Compound & Case & Method & Remark & Result \\
\hline
WSSe/WSe$_{2}$ heterobilayer with AbA CbC stacking (top layer S-W-Se from the bottom up) & atomic planes listed from the bottom, A/B/C for anions, layers strained to share one in-plane unit cell & LDA & not checked against measurements & energy relative to AbA BaB stacking 29.57 meV per unit cell; interlayer spacing between the facing atomic planes 3.102 Å; electrostatic potential step (vacuum above minus below) 584.8 mV; interlayer shear mode of rigid layers 11.3 cm-1; interlayer breathing mode of rigid layers 22.7 cm-1 \\
a bilayer of H-WSTe (Te-W-S from the bottom) on MoSe2 in AbA CbC stacking & sites lettered from the bottom, anions in capitals, strained to a common lattice & rev-vdW-DF2 & not checked against measurements; sensitive to the choice of valence shells & energy relative to AbA BaB stacking 41.08 meV per unit cell; interlayer spacing between the facing atomic planes 3.513 Å \\
an antiparallel bilayer of MoSe2 on WSe2 in AbA CbC stacking & sites lettered from the bottom, anions in capitals, strained to a common lattice & RPA@PBEsol on r2SCAN+rVV10 geometries & not checked against measurements; sensitive to the layer spacing, which this method didn't relax & energy relative to AbA BaB stacking 21.65 meV per unit cell \\
bilayer of H-WSTe (Te-W-S from the bottom) on WSe2 midway between AbA BaB and AbA CbC stacking & atomic planes listed from the bottom, A/B/C for anions, layers strained to share one in-plane unit cell & LDA & not checked against measurements & energy relative to AbA BaB stacking 43.47 meV per unit cell; interlayer spacing between the facing atomic planes 3.461 Å; electrostatic potential step (vacuum above minus below) -1254.4 mV \\
bilayer of WSSe (S-W-Se from the bottom) on WSSe (Se-W-S from the bottom) in AbA AcA stacking & site letters run upward through the stack, cations lowercase and anions uppercase & optB86b-vdW & not checked against measurements; sensitive to the choice of valence shells & energy relative to AbA BaB stacking 68.25 meV per unit cell; interlayer spacing between the facing atomic planes 3.606 Å \\
bilayer of WSSe (S-W-Se from the bottom) on MoSSe (Se-Mo-S from the bottom) in AbA CbC stacking & atomic planes listed from the bottom, A/B/C for anions, layers strained to share one in-plane unit cell & rev-vdW-DF2 & not checked against measurements; sensitive to the choice of valence shells & energy relative to AbA BaB stacking 10.42 meV per unit cell; interlayer spacing between the facing atomic planes 3.033 Å \\
an antiparallel bilayer of H-MoTe2 midway between AbA BaB and AbA CbC stacking & sites lettered from the bottom, anions in capitals & LDA & not checked against measurements & energy relative to AbA BaB stacking 53.02 meV per unit cell; interlayer spacing between the facing atomic planes 3.546 Å \\
a bilayer of MoSSe (Se-Mo-S from the bottom) on WSe2 with its upper layer shifted 5/6 of the cell's long diagonal from AbA AcA stacking & sites lettered from the bottom, anions in capitals, strained to a common lattice, AbA BaB is at 1/3 & r2SCAN+rVV10 & not checked against measurements & energy relative to AbA BaB stacking 49.63 meV per unit cell; interlayer spacing between the facing atomic planes 3.644 Å; electrostatic potential step (vacuum above minus below) -747.4 mV \\
bilayer of H-MoSTe (S-Mo-Te from the bottom) on MoSe2 with its upper layer shifted 5/6 of the cell's long diagonal from AbA AcA stacking & sites lettered from the bottom, anions in capitals, strained to a common lattice, AbA BaB is at 1/3 & r2SCAN+rVV10 & not checked against measurements & energy relative to AbA BaB stacking 48.96 meV per unit cell; interlayer spacing between the facing atomic planes 3.495 Å; electrostatic potential step (vacuum above minus below) 1444.7 mV \\
antiparallel bilayer of H-WTe2 on H-MoTe2 with its upper layer shifted 1/6 of the cell's long diagonal from AbA AcA stacking & sites lettered from the bottom, anions in capitals, strained to a common lattice, AbA BaB is at 1/3 & r2SCAN+rVV10 & not checked against measurements & energy relative to AbA BaB stacking 61.24 meV per unit cell; interlayer spacing between the facing atomic planes 3.950 Å; electrostatic potential step (vacuum above minus below) 24.9 mV \\
bilayer of MoSSe (S-Mo-Se from the bottom) on MoSe2 midway between AbA BaB and AbA CbC stacking & atomic planes listed from the bottom, A/B/C for anions, layers strained to share one in-plane unit cell & rev-vdW-DF2 & not checked against measurements; sensitive to the choice of valence shells & energy relative to AbA BaB stacking 22.06 meV per unit cell; interlayer spacing between the facing atomic planes 3.207 Å \\
antiparallel bilayer of WS2 on MoS2 with its upper layer shifted 7/12 of the cell's long diagonal from AbA AcA stacking & sites lettered from the bottom, anions in capitals, strained to a common lattice, AbA BaB is at 1/3 & r2SCAN+rVV10 & not checked against measurements & energy relative to AbA BaB stacking 20.26 meV per unit cell; interlayer spacing between the facing atomic planes 3.238 Å; electrostatic potential step (vacuum above minus below) 28.1 mV \\
bilayer of MoSSe (Se-Mo-S from the bottom) on MoSSe (S-Mo-Se from the bottom) in AbA CbC stacking & site letters run upward through the stack, cations lowercase and anions uppercase & rev-vdW-DF2 & not checked against measurements; sensitive to the choice of valence shells & energy relative to AbA BaB stacking 28.81 meV per unit cell; interlayer spacing between the facing atomic planes 3.336 Å \\
antiparallel bilayer of MoS2 midway between AbA BaB and AbA CbC stacking & site letters run upward through the stack, cations lowercase and anions uppercase & rev-vdW-DF2 in Quantum ESPRESSO on VASP's geometries & not checked against measurements; sensitive to the choice of valence shells & energy relative to AbA BaB stacking 20.75 meV per unit cell \\
an antiparallel bilayer of WSe2 midway between AbA BaB and AbA CbC stacking & sites lettered from the bottom, anions in capitals & r2SCAN+rVV10 & not checked against measurements & energy relative to AbA BaB stacking 23.64 meV per unit cell; interlayer spacing between the facing atomic planes 3.410 Å \\